Simulation summary

HSE06 run on RbSH [R3m] finished: calculated band gap Eg = 4.3 eV
r²SCAN+rVV10 shifted to the HSE06 gap run on C6H14Cl2MnN2O4 [P21] finished: n(589 nm) at 40° from the a axis = 1.60, real part of the refractive index for E ∥ b at 589 nm = 1.60, refractive index at 589 nm at 30° to the c axis = 1.64